Simulation summary

[DFT (PBE)] defect chalcopyrite Ga₂HgSe₄, uniaxially strained by -1.5% along [001]: hole mass (harmonic mean over directions) = 0.235 m_e
[PET-OMAD-S (machine-learned potential)] Mg₂SrPAs (No. 99): volume = 27 Å³/atom
[MACE-MPA-0+D3(BJ) (machine-learned potential)] GaB₃N₂P₂ (No. 44) (remark: doubtful: it relaxed to a cell whose proportions differ from the given one's by over 8%): volume = 14 Å³/atom
[DFT (PBEsol)] Hf₃S₅Se, sheet, strained +1.5% along both in-plane axes: hole mass (harmonic mean over directions) = 0.237 m_e, energy relative to the unstrained cell = 4.714 meV/atom, mean in-plane stress, positive in tension = 1.369 N/m